{"formula": "PbHgBr₂I₂", "sg": "C2/m, No. 12", "xc": "vdW-DF3-opt2", "lowest optical phonon frequency at Γ (imaginary shown as negative) [cm^-1]": 21.53}
{"formula": "NiAs-type BeS", "xc": "HSE06+BSE", "RI at 589 nm (incl. excitons)": 3.124}
{"formula": "PdSi", "sg": "P4/nmm", "xc": "MS2", "electronic density of states near the Fermi level (within about 0.2 eV) [states/eV per atom]": 0.244, "mean Fermi speed [10⁵ m/s]": 7.117}
{"formula": "CrB-type VB", "case": "-1.6% axial strain in the [010] direction", "xc": "DFT-PBEsol", "remark": "without LO-TO splitting", "highest optical phonon frequency at Γ [cm^-1]": 799}
{"formula": "antiperovskite Mn3CuN", "sg": "Pm-3m", "xc": "DFT-PBEsol", "remark": "not the ground state", "net magnetization [μ_B/atom]": 1.0}
{"formula": "LaTiAs₂", "sg": "R-3m, No. 166", "xc": "MACE-MPA-0 (machine-learned potential)", "elastic constant C44 [GPa]": 63.54, "Poisson's ratio from the Hill-averaged bulk and shear moduli": 0.268, "longitudinal sound speed in the polycrystalline material [km s⁻¹]": 4.817, "transverse acoustic velocity vT in polycrystalline form [km s⁻¹]": 2.712, "θD^el [K]": 317.7}
{"formula": "TiWGe4", "sg": "F222", "xc": "DFT-r2SCAN", "lattice constant a [Å]": 4.886, "b [Å]": 8.685, "lattice parameter c [Å]": 8.775, "ρ [g/cm^3]": 9.316, "average nearest-neighbor distance ⟨dNN⟩ [Å]": 2.576}
{"formula": "ordered Ga₀.₅Al₀.₅BSb₂", "sg": "Cm, No. 8", "xc": "DFT-r2SCAN", "enthalpy of formation [eV/atom]": 0.2}
{"formula": "Sr3Ca3Pt3AgAu2", "sg": "C2", "xc": "DFT-HSE06", "cell volume per atom [Å³ per atom]": 27}
{"formula": "Hf₆N₂O", "sg": "P-31m, No. 162", "case": "at p = 5 GPa", "xc": "r2SCAN+rVV10", "electronic density of states near the Fermi level (within about 0.2 eV) [states/eV per atom]": 0.623}
{"formula": "Ga₃GeCN₃", "sg": "Pm, No. 6", "case": "in the Ga₃SiCN₃ lattice", "xc": "DD-r2SCANH", "theoretical electronic band gap [eV]": 4.0}
{"formula": "ordered CdSe₀.₂Te₀.₈", "sg": "R-3m, No. 166", "xc": "DFT-PBEsol", "cell volume per atom [Å³ per atom]": 26}
{"formula": "SrCaLa4In2N2", "sg": "I4/mmm", "case": "+3.6% uniaxial strain along [110]", "xc": "DFT-PBEsol", "cell volume per atom [Å³ per atom]": 26}
{"formula": "Cd6HfO8", "sg": "Fm-3m", "xc": "DD-RSH-CAM", "theoretical electronic band gap [eV]": 2.5}
{"formula": "LaCoAl₅", "sg": "P4/mmm, No. 123", "xc": "HSE12s+SOC", "theoretical electronic band gap [eV]": 0.0}
{"formula": "GeSi7C2", "sg": "R3m", "case": "-2% biaxial strain in the (0001) plane", "xc": "DFT-HSE06", "theoretical electronic band gap [eV]": 0.0}
{"formula": "Si₂CN₄", "sg": "Aea2, No. 41", "case": "+1.2% axial strain in the [100] direction", "xc": "HISS", "cell volume per atom [Å³ per atom]": 13}
{"formula": "TiAgInSn", "sg": "Pmmm, No. 47", "case": "in the ZrAgInSn lattice", "xc": "DFT-HSE06", "electronic density of states near the Fermi level (within about 0.2 eV) [states/eV per atom]": 0.411, "mean Fermi speed [10⁵ m/s]": 5.566}
{"formula": "La₄CSeS₂", "sg": "P2/m, No. 10", "xc": "LAK", "theoretical electronic band gap [eV]": 0.0}
{"formula": "Hf2ZrTi3N6", "sg": "C2/m", "case": "at 12 GPa", "xc": "TM", "cell volume per atom [Å³ per atom]": 10}
{"formula": "AlW₂Ti", "sg": "Imm2, No. 44", "xc": "MACE-MPA-0 (machine-learned potential)", "cell volume per atom [Å³ per atom]": 16}
{"formula": "ordered Sr₂BO₃Br₀.₅Cl₀.₅", "sg": "P3m1, No. 156", "xc": "MACE-MPA-0+D3(BJ) (machine-learned potential)", "cell volume per atom [Å³ per atom]": 18}
{"formula": "Be2ZnCdTe4", "sg": "Pc", "xc": "DFT-PBEsol", "directionally averaged hole effective mass (harmonic mean) [m0]": 0.316, "arithmetic mean of the Voigt and Reuss shear moduli [GPa]": 26.82, "isotropic Young's modulus in the Voigt–Reuss–Hill (VRH) scheme [GPa]": 68.68, "Poisson's ratio from the Hill-averaged bulk and shear moduli": 0.280, "longitudinal sound speed in the polycrystalline material [km s⁻¹]": 3.950}
{"formula": "GaBr₂I", "sg": "P-1, No. 2", "case": "at p = 4 GPa", "xc": "r2SCAN+rVV10", "cell volume per atom [Å³ per atom]": 28}
{"formula": "NiAuIn", "sg": "Imma, No. 74", "case": "+2% axial strain in the [010] direction", "xc": "DFT-HSE06", "lowest optical phonon frequency at Γ (imaginary shown as negative) [cm^-1]": 28.55}
{"formula": "Rb₂LiIrI₅Br", "sg": "Cm, No. 8", "xc": "DFT-PBEsol", "cell volume per atom [Å³ per atom]": 36}
{"formula": "ordered AgZnInTe₀.₅Se₂.₅", "sg": "P1, No. 1", "xc": "HISS", "remark": "doubtful", "directionally averaged hole effective mass (harmonic mean) [m0]": 0.321}
{"formula": "Hg3PClI2", "sg": "Pm", "xc": "DFT-HSE06", "enthalpy of formation [eV/atom]": -0.4}
{"formula": "ZnTlInSnP₄", "sg": "I-4, No. 82", "xc": "DFT-r2SCAN", "cell volume per atom [Å³ per atom]": 25}
{"formula": "CaScSb", "sg": "P4/nmm", "xc": "DFT-HSE06", "cell volume per atom [Å³ per atom]": 27}
{"formula": "Mg₄RhNi", "sg": "P4/mmm, No. 123", "xc": "DFT-PBEsol", "(ρλ)_c [10⁻¹⁶ Ω m²]": 12.38, "Poisson's ratio from the Hill-averaged bulk and shear moduli": 0.230, "longitudinal sound speed in the polycrystalline material [km s⁻¹]": 5.344, "transverse acoustic velocity vT in polycrystalline form [km s⁻¹]": 3.165, "θD^el [K]": 409.0}
{"formula": "Ag₂Au₂SnPbO₄", "sg": "C2, No. 5", "case": "under biaxial strain of -1% in the (001) plane", "xc": "DFT-r2SCAN", "longest O–X distance (X = first-shell neighbor) [Å]": 2.327}